HSE06 run on Er2Si2O7 [C2/m, No. 12] finished: D_calc = 5.95 g/cm^3, ΔE vs. competing phases = -22 meV atom⁻¹; vs observed: density 5.81 g/cm³ (type C (monoclinic), powder, X-ray density)
r2SCAN+D4 run on rhombohedral Sb2Se3 [R-3m, No. 166] finished: D_calc = 5.83 g/cm^3, ΔE vs. competing phases = 19 meV atom⁻¹; vs observed: Sb2Se3 (Pnma): density 5.848 g/cm³
r²SCAN run on HfTi2Sb [P42/mmc, No. 131] finished: D_calc = 8.54 g/cm^3, ΔE vs. competing phases = 115 meV atom⁻¹, cohesive energy (E_coh) = 4.92 eV atom⁻¹, density of states at the Fermi level = 0.84 per eV per atom
PBEsol run on Sc3GeN [P4/mbm, No. 127] finished: D_calc = 4.58 g/cm^3, ΔE vs. competing phases = 43 meV atom⁻¹, density of states at the Fermi level = 0.75 per eV per atom
r2SCAN+rVV10 run on AlSbCl8 [Cmcm, No. 63] finished: D_calc = 2.62 g/cm^3, ΔE vs. competing phases = 33 meV atom⁻¹, cohesive energy (E_coh) = 2.96 eV atom⁻¹
r²SCAN run on SrPdTeO6 [P312] finished: D_calc = 5.47 g/cm^3, ΔE vs. competing phases = -65 meV atom⁻¹, cohesive energy (E_coh) = 4.32 eV atom⁻¹
r²SCAN run on Ta2Ru5SiB2 [P4/mbm, No. 127] finished: D_calc = 12.21 g/cm^3, ΔE vs. competing phases = -113 meV atom⁻¹, cohesive energy (E_coh) = 7.13 eV atom⁻¹, density of states at the Fermi level = 0.29 per eV per atom
r²SCAN run on Cu2ZnSnTe2Se2 [C2, No. 5] finished: D_calc = 5.84 g/cm^3, ΔE vs. competing phases = 35 meV atom⁻¹, cohesive energy (E_coh) = 3.12 eV atom⁻¹